With GGA-PBE, we obtain for a (10-10) slab of MnZnTe2 in P-3m1 (10.7 Å thin film) a D(E) averaged from about 0.2 eV below to about 0.2 eV above EF of 0.373 states/eV per atom, a spin polarization P close to the Fermi level of 5.05 % and a maximum local spin moment of 4.255 Bohr magnetons.

Calculations on a neutral O interstitial (O_i) in TaNbCN in Pmm2 (32-atom cell, μi = μi(pure element)) with SevenNet-l3i5 (machine-learned potential) yield a defect formation enthalpy ΔHf of 1.0 eV.

Calculations on a (0 0 1) slab of SnGeSi in C2/m (16.0 Å thick hydrogen-passivated film) with GGA-PBEsol yield a distance between the slab's top and bottom atomic planes, not counting H of 15.44 Å and a closest contact distance among atoms other than hydrogen of 2.344 Å.

Calculations on Au substituting for Co in Heusler FeCo2Ge in Fm-3m (1 in 16) with GGA-PBE yield a D(E) averaged from about 0.4 eV below to about 0.4 eV above EF of 0.798 states/eV per atom, a spin polarization P close to the Fermi level of -49.94 %, a net spin magnetisation per cell of 43.57 Bohr magnetons and a maximum local spin moment of 2.882 Bohr magnetons.

With HSE06@PBE, we obtain for a sheet of BiSbTe3 in P21/m (1 layer) a theoretical Eg of 1.3 eV.

With r2SCAN+D3(BJ), we obtain for a (0001) slab of germanium dioxide (GeO2) (thickness ~10 Å, Se replacing the outermost O atoms) an IP of 5.6 eV.

With GGA-PBE, we obtain for TiMoGe2Si2 in C2 an a of 4.811 Å, a b lattice parameter of 8.501 Å, a unit-cell parameter c of 4.962 Å, a density of 6.445 g/cc, a mean distance to the closest neighbouring atom of 2.566 Å and a β (conventional cell) of 118.8 deg.

Calculations on Fe3Ag in Pm-3m with GGA-PBEsol yield a bulk elastic modulus of 180 GPa.

With PET-OMAD-S (machine-learned potential), we obtain for the (010) surface of NaLaAg2Zn2 in Cm (7.0 Å film) a surface energy γ of 0.8 J/m^2.

With PBE0, we obtain for a neutral Al vacancy in zinc-blende AlP in F-43m (54-atom cell) a maximum local spin moment of 0.301 Bohr magnetons.

With GGA-PBE, we obtain for CsRb3WSeO6 in P3 (remark: doubtful: it includes the strain energy of another functional's geometry) a ΔH_mix relative to Cs4WSeO6 (P3) and Rb4WSeO6 (P3) of 9.635 meV atom⁻¹.

With WC, we obtain for a 2D form of In4Br3Cl (remark: doubtful: it includes the strain energy of another functional's geometry) an E_mix (reference: InCl and InBr sheets of the same type) of 5.156 meV atom⁻¹.

With DFT-LDA, we obtain for a sheet of PbBrI in P3m1 (1 layer) a formation energy per atom of -1.0 eV per atom.

Calculations on a neutral missing O atom (v_O) in hexagonal GdH3O3 (28-atom cell, μi = μi(pure element)) with r²SCAN (remark: doubtful: it includes the strain energy of another functional's geometry) yield a defect formation enthalpy ΔHf of 4.1 eV.

With GGA-PBE, we obtain for a (1 1 0) slab of niobium dioxide (NbO2) in I4_1/a (6.9 Å thin film) an electron work function of 3.8 eV.

With GGA-PBE, we obtain for Sn replacing In (Sn_In) (4-fold site) in Ca2In2O5 in Ima2 (substitution level 1/8) an energy of substitution of 0.7 eV.